First-principles data

freestanding (010)-oriented monoclinic Hf₀.₅Zr₀.₅O₂ (P21/c) thin film with a thickness of 6 cation layers, ordered in alternate Hf and Zr planes, both in-plane lattice constants strained by +3%, zero adsorbate coverage by one-shot HSE06 on r²SCAN+rVV10 orbitals and geometries (remark: not checked against measurements) -> surface energy γ (mean of both faces, relative to the equally strained crystal) 1.7 J/m², total energy referenced to the zero-strain bulk monoclinic phase (space group P21/c) 533.8 meV per cation, relative energy of the identically strained bulk counterpart (unstrained monoclinic P21/c bulk taken as zero) 42.0 meV per cation
Σ25(430)[001] symmetric tilt boundary in an fcc Rh bicrystal by RPBE (remark: not checked against measurements) -> work of separation of the interface 3.23 J/m²
H₃PO₄-mediated Si–N bond hydrolysis in Si(NH₂)₃–NHCH₃ (SiCN cluster model) in water, microsolvated by 3 extra waters, 1 mol/L etchant, associative route, not the most favorable path found by r²SCAN-D4/SMD//B3LYP-D4 (remark: this method missed its lab check; ωB97M-V's Si-N barriers are far below those from measured etch rates) -> overall free-energy barrier ΔG‡ (25 °C, largest climb from the reactants or any earlier minimum) 48.7 kJ/mol
Ge_2O≡Ge dangling bond near the Ge(001)/Al₂O₃ interface, 0.9 Å into the Ge from interface 1, the upper (001) face of Ge against Al2O3, total charge 0, reaction: Ge• + H2 → Ge-H + H by RPBE (remark: one path at one site in one model; the released atom ends up bonded, not free; not checked against measurements) -> Ea,fwd 0.63 eV
wurtzite GaN with Zn on 25% of the cation sites and Si on 25% of the cation sites, stress-free, one quasi-random Ga24Zn12Si12N48 cell, single domain by LDA (remark: the same calculation in r2SCAN+rVV10 missed its lab check) -> 33 component of the piezoelectric strain tensor d 2.8 pm/V, 31 component of the piezoelectric strain tensor d -1.5 pm/V, 15 component of the piezoelectric strain tensor d -3.3 pm/V, effective piezoelectric coefficient d33,f of a clamped film along c 2.06 pm/V
NH3 adsorbed on bare TiC(100), coverage 0.82 per nm², intact by RPBE -> shortest N-Ti bond length between adsorbate and surface 2.38 Å
amorphous Al2O3, reaction Al-O + HCl → Al-Cl + H-O of one molecule with one Al-O bond, at one 1.77 Å bond picked for a low transition state, with the attacked Al bonded to 4 O, and the leaving O to 3 Al at angles of 91° and 138° to the bond by r²SCAN+rVV10 (remark: a learned potential made the glass; the molecule falls apart with next to no barrier; the attacked bond doesn't fully break) -> theoretical zone-center band gap of the reacted supercell 4.46 eV
Hf₀.₅Zr₀.₅O₂ in the tetragonal P42/nmc structure with Mg replacing 6.25% of the cations, charge-balanced by vacancies on 3.12% of the O sites, coherent with the (111) plane of the polar phase at +2% biaxial strain, in its own most stable orientation, one SQS supercell (Hf₁₅Zr₁₅Mg₂O₆₂) by r²SCAN+rVV10 (remark: not checked against measurements; the tetragonal cell is distorted, and is tetragonal only on average) -> theoretical energy band gap (counting any defect levels) 4.5 eV
amorphous In-Ga-Zn-O (In:Ga:Zn = 1:3:2), O atom (neighbours Ga at 1.85 Å (which has 4 O), Ga at 1.99 Å (4 O), Zn at 1.99 Å (4 O), In at 2.37 Å (5 O); 2.45 Å from the defect) at an O vacancy (charge 0; the missing O was bonded to 2 In and 1 Ga; nearest metals In at 1.6 Å, Ga at 1.9 Å, In at 2.0 Å, Ga at 3.2 Å and Ga at 3.2 Å), spectral broadening 1 eV, measured ZnO peak used as the energy calibration standard by r²SCAN with half a core hole (remark: such values missed their lab check; a learned potential made the glass) -> rising-edge energy at 0.25 Mb in the O K-edge absorption spectrum 531.48 eV, center of mass of the O K-edge XAS spectrum between 528 and 548 eV 538.74 eV, O K-edge XANES peak energy (peak 1 of 2) 536.5 eV, O K-edge XAS peak position (peak 2 of 2) 545.2 eV
β-Si3N4(0001) with 6.0 NH2 and 6.0 NH per nm², W atom (in F5H5HfN3W; bonded to N and 5 F) of the adsorbed product of the step Hf-N-H* + WF6 → Hf-N-WF5* + HF (earlier: HfCl4 binds at N-H and loses Cl as HCl, then NH3 replaces the grafted group's Cl with NH2, releasing HCl (three times)), coverage 0.67 per nm² by r²SCAN+rVV10 (remark: the product may have lower forms) -> interatomic distance between bonded W and N atoms 1.75 Å, minimum W–F bond length 1.87 Å, longest W-F bond distance 2.05 Å, height h above the top non-H atom of the adsorbate-free slab 2.6 Å
isolated neutral Na–Hf atom pair, zero of energy at infinitely separated atoms, lowest electronic state obtained by scalar-relativistic r²SCAN (remark: not checked against measurements; lacks spin-orbit coupling, which matters here) -> interatomic potential at 1.5 Å 12.90 eV, interatomic potential at 1.6 Å 8.904 eV, interatomic potential at 1.8 Å 4.444 eV, interatomic potential at 2 Å 2.285 eV, interatomic potential at 2.2 Å 1.121 eV, interatomic potential at 2.4 Å 0.471 eV
reaction cyclo[C(CH3)(NCH3)N(CH3)Si]* → SiN(C(CH3)(NCH3))(CH3)* on Ru(10-11) by harmonic transition-state theory on optB88-vdW//rev-vdW-DF2 (remark: the same calculation in rev-vdW-DF2 missed its lab check on barriers; DFT didn't follow the whole path) -> log10 of the reverse rate coefficient in s⁻¹ at 300 °C 5.0
amorphous HfO₂ surface with an OH density of 6.7 nm⁻², reaction Hf(NEtMe)4 → HfC12H32N4(H)* (in which the surface's O-H bond parts, with what it took from the surface in brackets; Hf(NEtMe)4 = tetrakis(ethylmethylamido)hafnium) at a full inhibitor layer of acetic acid (bound by AcOH + OH* → C2H3O2* + H2O; 6.7 per nm²), less one molecule per cell,, A = 1.19 nm², P = 10 Pa by transition-state theory on ωB97M-V//r²SCAN+rVV10 (remark: not checked against measurements; crowded by its periodic images; one patch of a glass that a learned potential made; the product can fall back, so it assumes a further step that takes 1 s; with estimated vibrations) -> log10 of the site-normalised net rate (s⁻¹) at 150 °C, parallel reactions not considered -3.0, log10 of the site-normalised net rate (s⁻¹) at 250 °C, parallel reactions not considered -3.7, log10 of the site-normalised net rate (s⁻¹) at 350 °C, parallel reactions not considered -5.2
amorphous InGaZnO₄ generated with a cooling rate of 3 K/ps, In atom (bonded to 6 O; 3.88 Å from the defect) at an O vacancy (charge 0; the missing O was bonded to 1 In, 1 Ga and 1 Zn; nearest metals Ga at 1.5 Å, Zn at 1.8 Å, In at 1.8 Å, In at 3.4 Å and Zn at 3.4 Å) by LAK on r²SCAN geometries (remark: such values missed their lab check, which had only other elements; a learned potential made the glass) -> nuclear quadrupole interaction constant C_Q(¹¹⁵In) 205 MHz
adsorbed CH₃O on Ni–Si-terminated NiSi(010) (lattice constants ordered b < a < c) by RPBE//rev-vdW-DF2 (remark: the same calculation in rev-vdW-DF2 missed its lab check) -> reaction energy to form it from the gases CH₄, H₂O and H₂ 0.45 eV
PF₃ adlayer on the Ru/Si-terminated RuSi(110) surface (CsCl structure), 0.97 nm² surface supercell by r²SCAN+rVV10//rev-vdW-DF2 (remark: not checked against measurements; at best metastable in rev-vdW-DF2; a forced packing, past saturation) -> average adsorption energy per adsorbate at a coverage of 7.2 nm⁻² (negative if bound) -0.71 eV
(benzene)(1,3-cyclohexadiene)ruthenium adsorbed on dried amorphous SiO2, with strained, exposed Si and 1.4 free OH per nm², intact molecule, surface coverage 0.69 nm^-2 by ωB97M-V//r²SCAN+rVV10 (remark: the same calculation in r2SCAN+rVV10 missed its lab check; one small patch, and a learned potential made the glass; the surface is metastable, as it has a lower form) -> E_ads (negative for stable adsorption) -1.22 eV
Ta(110) (clean surface), MoCl5 adsorbed, A = 1.23 nm², P = 10 Pa by transition-state theory on rev-vdW-DF2//r²SCAN+rVV10 (remark: this method missed its lab check on desorption; a lower, reacted state exists) -> log₁₀ of the equilibrium fractional surface coverage of the undissociated molecule at 250 °C, reactions excluded 0.0
Si-O bond-breaking step in wet etching of Zr silicate by aqueous OH⁻ (cluster model Si(OH)₃-OZr(OH)₃), 3 additional explicit H₂O, etchant at 1 mol L⁻¹, associative reaction path by ωB97M-V/SMD//B3LYP-D4 (remark: this method missed its lab check; in ωB97M-V/SMD it lies below a neighboring minimum, so is no barrier from that side; includes the metal's uptake of water; the metal may hold too few waters; forms with a further bridge, which can be much lower, were left out) -> ΔG of TS2 vs. separated reactants (H transfer, 25 °C) -7.0 kJ/mol
Si dangling bond with mixed back-bonding (two C, one N) near nitrided-SiO₂-covered 4H-SiC(112̄0), 0.6 Å into the 4H-SiC from interface 1, total charge 0, reaction: Si-H + H2O → Si-OH + H2 by HSE06 + transition-state theory with a kT/h prefactor (remark: one path at one site in one model; not checked against measurements) -> log10(kf/s⁻¹) with zero-point energy correction at 125 °C 0.9, log10(kf/s⁻¹) with zero-point energy correction at 400 °C 6.1, common logarithm of the zero-point-corrected back-reaction rate in s⁻¹ at 125 °C -5.0, common logarithm of the zero-point-corrected back-reaction rate in s⁻¹ at 400 °C 2.5
θ-copper dialuminide by r²SCAN + spin-orbit coupling (remark: not checked against measurements) -> ρ₀λ product along a (constant mean free path approximation) 8.43 ×10⁻¹⁶ Ω m², product of bulk resistivity and electron mean free path for current along c, with constant mean free path 6.83 ×10⁻¹⁶ Ω m², direction-averaged ρ₀λ product (constant mean free path approximation) 7.82 ×10⁻¹⁶ Ω m²
Mo on Pt's site in free-standing monolayer 1T-PtSe2 by HSE (remark: such sites, shapes and spins missed their lab check) -> spin magnetic moment per supercell, charge state -1 3 μB, nearest-neighbour Mo–Se distance in charge state -1 2.61 Å, Bader charge on Mo (q = -1) 1.25 e
cubic iridium (space group Fm3̄m), isolated [111] wire in vacuum, 0.81 nm in diameter,, 24 atoms/cell by r²SCAN (remark: magnetic here, unlike the bulk, perhaps spuriously; functionals differ widely on its moments; another spin state competes) -> N(EF) 1.04 states/(eV atom)
wurtzite BeO (space group P63mc), Cr on Be's site, charge -1, 5 unpaired electrons by HSE06 (partly with r²SCAN force constants) + T-matrix (remark: not checked against measurements; the defect's scattering is probably a little low; a weak resonance can come from the cell's size; leaves out scattering by the defect's spin or reorientation) -> ν_res for phonon scattering 3.9 THz